DFT results

compound; space group; theory; shear modulus [GPa]; Young's modulus of elasticity [GPa]; Poisson ratio; density [g/cm^3]; K [GPa]; universal elastic anisotropy index
Zn4MnTe5; I-4; r²SCAN+rVV10; 21.4; 56.3; 0.31; 5.52; 50.1; 0.69
Ta6Mo; I4/mmm, #139; r2SCAN; 61.4; 168; 0.37; 15.9; 211; 0.01